According to RPBE//rev-vdW-DF2, the reaction Pt(CH2CHCH2)2* → Pt(CH2CHCH2)(CH2CHCH)* + H* on Si-terminated PtSi(011) (axes b < a < c) precovered with 17.7 Pt per nm² (1.58 nm² cell) (remark: DFT didn't follow the whole path) has a saddle-point energy with respect to the gaseous reactant of -0.07 eV.